Calculated properties

Within DFT-r2SCAN, HoPtGe2 in Immm is found to have a Ge 4p orbital occupancy per atom of 2.8 and an occupied Ge 4p band center relative to the Fermi level of -3.84 eV.

Within DFT-r2SCAN, ZnFeTi₄ in P4/mmm, tetragonal is found to have an atomic volume of 15.1 A^3/atom.

Within r²SCAN+rVV10, ordered In₀.₇₅Al₀.₂₅Sb in I4̄2m, tetragonal is found to have an elastic constant C11 of 70.9 GPa, an elastic constant C12 of 37.8 GPa, an elastic constant C13 of 37.9 GPa, an elastic constant C33 of 70.7 GPa, an elastic constant C44 of 32.3 GPa and an elastic constant C66 of 32.3 GPa.

AuPt₈Ca₃ in R3m, rhombohedral was studied in DFT-r2SCAN, where its shortest Pt–Pt distance equals 2.67 Å, its Ca–Pt nearest-neighbor distance equals 3.04 Å and its Pt–Au nearest-neighbor distance equals 3.08 Å.